First-principles data

Within r2SCAN meta-GGA, Ga2AsS [P4/mmm] is found to have an average volume per atom of 18.2 Å^3/atom.
In8As7N [F-43m] was studied in r2SCAN meta-GGA, where its K_0 equals 62 GPa.
rhombohedral zinc aluminum telluride Zn₃Al₂Te₆ [No. 146] was studied in r2SCAN meta-GGA, where its K_0 equals 36 GPa.
InGaAl2O6 [C2/c] was studied in r2SCAN+rVV10, where its shear modulus equals 66 GPa and its Young modulus equals 168 GPa.
rhombohedral indium tin selenide In₄SnSe₈ [No. 160] was studied in HSE06 hybrid DFT, where its calculated band gap E_g equals 0.46 eV.
Within r2SCAN+rVV10, orthorhombic scandium indium selenide ScInSe₃ [No. 36] is found to have a shear modulus of 16 GPa and a Young modulus of 42 GPa.
Within r2SCAN meta-GGA, monoclinic cesium strontium telluride Cs₂SrTe₂ [No. 14] (spin-paired calculation) is found to have a formation energy per atom of -1.50 eV atom⁻¹.
Within r2SCAN+rVV10, monoclinic NaH₈BC₄O₄ [No. 15] is found to have a K_0 of 14 GPa.
K8NaAg7Bi8Cl40 [C2] was studied in HSEsol, where its average volume per atom equals 31.0 Å^3/atom.
Within r2SCAN meta-GGA, MoPt2-type VNi₂ is found to have a calculated band gap E_g of 0.00 eV.
La2ZrO5 [C2/c] was studied in r2SCAN meta-GGA, where its formation energy per atom equals -3.73 eV atom⁻¹.
rhombohedral manganese cobalt silicide Mn₃CoSi₄ [No. 146] (j: 0.95, double counting: fixed, kelvin: 600) was studied in r2SCAN+DMFT at 600 K with J = 0.95 eV and a fixed double counting, paramagnetic, where its gap in the paramagnetic DMFT spectral function equals 0.0 eV and its largest instantaneous local magnetic moment along one axis from DMFT equals 2.00 μ_B.